First-principles data

Compound & Space group & Theory & Enthalpy of mixing ΔH_mix from the Pmm2 end members Pb₂SeTe and Sn₂SeTe [meV atom⁻¹] \\
\hline
monoclinic SnPbSeTe & C2, No. 5 & PBEsol & 2.370 \\